rev-vdW-DF2 run on CH2N* on Al-terminated Al3Ta(110) (remark: this method missed its lab check) finished: ΔE_form with CH4, NH3 and H2 gases as the energy reference = 0.95 eV
r2SCAN+rVV10//rev-vdW-DF2 run on cyclo[CCHCHCHCH] ring on Si-terminated MoSi2(112) (tetragonal phase) (remark: the same calculation in rev-vdW-DF2 missed its lab check) finished: E_f (vs. CH4(g), H2(g)) = 6.11 eV
HSE06 run on fluorine-on-oxygen substitutional defect in amorphous indium-gallium-zinc oxide (In:Ga:Zn molar ratio of 3:1:1), mean over 4 sites with 3 In around the defect's anion, Fermi level at the conduction band minimum, against ½F2 and ½O2 (remark: a learned potential made the glass; not checked against measurements; the sites that gave a value needn't be typical; some sites trap no further electrons; some of its traps are shallow in r2SCAN, and may ionise in a larger cell) finished: formation energy in charge state -1 = 0.88 eV
r2SCAN+rVV10//rev-vdW-DF2 run on Me-amd adsorbed on Al/Co-terminated CoAl(110), Me-amd: N,N'-dimethylacetamidinate (remark: the same calculation in rev-vdW-DF2 missed its lab check; the slab's lower magnetic state isn't used) finished: ΔE_form with CH4, NH3 and H2 gases as the energy reference = 3.19 eV
DD-PBE0 run on oxygen interstitial in melt-quenched amorphous InGaZnO4 (270 K/ps), at a site where it rests at charge 0 as a peroxide ion, with O bonded to Zn at 2.00 Å, In at 2.07 Å, Ga at 2.30 Å, and O bonded to Ga at 1.95 Å, In at 2.31 Å, In at 2.56 Å, Fermi level at the conduction band minimum, against ½O2 (remark: a learned potential made the glass; not checked against measurements, and a related check on crystals missed; one site in one model; includes a lasting rearrangement of the glass) finished: formation energy in charge state -2 = -1.69 eV
rev-vdW-DF2 run on Ru(cyclo[CCHCHCHCH])(C2H5)(CO)2 adsorbed on Ru(10-15) (remark: this method missed its lab check) finished: formation energy ΔE_f with respect to solid ruthenium and gaseous CH4, H2O and H2 = 6.79 eV
r2SCAN+rVV10//rev-vdW-DF2 run on CH3CH2O on Mo(110) (remark: the same calculation in rev-vdW-DF2 missed its lab check) finished: ΔE_form with CH4, H2O and H2 gases as the energy reference = -0.14 eV
r2SCAN+rVV10//rev-vdW-DF2 run on surface-bound CHNH on silicon-terminated C54-TiSi2(111) (remark: the same calculation in rev-vdW-DF2 missed its lab check) finished: ΔE_form with CH4, NH3 and H2 gases as the energy reference = 1.21 eV
RPBE//rev-vdW-DF2 run on SiFCH3 adsorbed on Ru/Si-terminated CsCl-type RuSi(110) (remark: the same calculation in rev-vdW-DF2 missed its lab check) finished: formation energy relative to CH4(g), SiH4(g), HF(g) and H2(g) = -1.19 eV
rev-vdW-DF2 run on SiBr2I* on Si-terminated Mo3Si(110) (remark: this method missed its lab check) finished: formation energy relative to HBr(g), SiH4(g), HI(g) and H2(g) = -4.19 eV
rev-vdW-DF2 run on SiICH3 adsorbed on Si/Ti-terminated Ti5Si3(0001) (remark: this method missed its lab check; the program warned about an electronic state) finished: formation energy relative to CH4(g), SiH4(g), HI(g) and H2(g) = -2.48 eV
HSE06 run on one N atom replacing one O atom in amorphous In-Zn oxide (In:Zn atomic ratio 5:1), at an O site originally bonded to Zn at 1.86 Å, Zn at 1.98 Å, In at 2.04 Å, Fermi level at the conduction band minimum, against ½N2 and ½O2 (remark: a learned potential made the glass; not checked against measurements, and a related check on crystals missed; one site in one model) finished: formation energy in charge state +1 = 4.74 eV, formation energy in charge state -1 = 4.76 eV
DD-PBE0 run on interstitial O2 molecule in amorphous In-Ga-Zn oxide (In:Ga:Zn = 2:1:2), at a site beside a void where it rests at charge 0 as a triplet O2 molecule, with O bonded to no metal, and O bonded to Zn at 2.44 Å, Fermi level at the conduction band minimum, against O2 gas (remark: a learned potential made the glass; not checked against measurements, and a related check on crystals missed; without dispersion; one site in one model; includes a lasting rearrangement of the glass) finished: formation energy in charge state -1 = 0.00 eV, formation energy in charge state -2 = -0.54 eV
DD-PBE0 run on Cl on O's site in amorphous In-Ga-Zn oxide (In:Ga:Zn = 1:3:6), at an O site originally bonded to In at 2.12 Å, Zn at 2.15 Å, In at 2.29 Å, In at 2.41 Å, Fermi level at the conduction band minimum, against ½Cl2 and ½O2 (remark: a learned potential made the glass; not checked against measurements; one site in one model) finished: formation energy in charge state -1 = -0.06 eV
HSE06 (relaxed in HSE06) run on one F atom replacing one O atom in amorphous Ga-Zn oxide (Ga:Zn atomic ratio 1:5), at an O site originally bonded to Zn at 1.82 Å, Zn at 2.05 Å, Zn at 2.12 Å, Zn at 2.18 Å, Fermi level at the conduction band minimum, against ½F2 and ½O2 (remark: a learned potential made the glass; not checked against measurements; one site in one model) finished: formation energy in charge state +1 = -0.64 eV, formation energy in charge state -1 = -0.34 eV
HISS run on V_N near the SiO2/GaN interface on the polar faces of GaN, 3.9 Å into the GaN from interface 1, the Ga face, (0001), of GaN against SiO2, at a site bonded to 4 Ga, Fermi level at the VBM of GaN, against N2 molecules (remark: one site in one model; not checked against measurements) finished: defect formation energy in charge state +2 = 0.20 eV, defect formation energy in charge state +1 = 1.06 eV, defect formation energy in charge state 0 = 4.47 eV, defect formation energy in charge state -1 = 7.87 eV